Calculated properties

- orthorhombic ordered HfGa0.5Al0.5 in Cmmm, no. 65: DFT-PBE heat of formation -0.36 eV atom⁻¹
- trigonal SrMg2Sb2 in P-3m1, no. 164: DFT (r2SCAN) heat of formation -0.93 eV atom⁻¹
- CuPt-ordered InP0.5As0.5: DFT (r2SCAN) (remark: doubtful: it includes the strain energy of another functional's geometry) heat of formation -0.38 eV atom⁻¹
- rhombohedral LaLuAl2O6 in R32, no. 155: revTPSS (remark: doubtful: it includes the strain energy of another functional's geometry) heat of formation -3.37 eV atom⁻¹
- rhombohedral ordered Ga0.5Al0.5As0.5Sb0.5 in R3m, no. 160: DFT-PBEsol heat of formation -0.23 eV atom⁻¹
- CuCr2O4 in Fd-3m: DFT (LDA) (remark: doubtful: it includes the strain energy of another functional's geometry) heat of formation -1.87 eV atom⁻¹ [expt.: CuCr2O4 (tetragonal, I41/amd): formation enthalpy = -1293.3 kJ/mol, or -1.9149 eV/atom (298 K)]
- monoclinic In7GaNSb7 in Cm, no. 8: DFT-PBE (remark: doubtful: it includes the strain energy of another functional's geometry) heat of formation 0.02 eV atom⁻¹
- cubic SiIn in Pm-3m, no. 221: PET-MAD-S 1.6 (machine-learned potential) heat of formation 0.59 eV atom⁻¹
- Ta6ZrSiC4 in P-6m2: DFT-PBE heat of formation -0.52 eV atom⁻¹
- trigonal ordered Sn0.5Ge2.5C in P3m1, no. 156: rev-vdW-DF2 heat of formation 0.52 eV atom⁻¹
- trigonal ScCu2GaO4 in P312, no. 149: SCAN (remark: doubtful: it includes the strain energy of another functional's geometry) heat of formation -2.06 eV atom⁻¹
- InAlN2 in P3m1: SevenNet-l3i5+D3(BJ) (machine-learned potential) heat of formation -0.65 eV atom⁻¹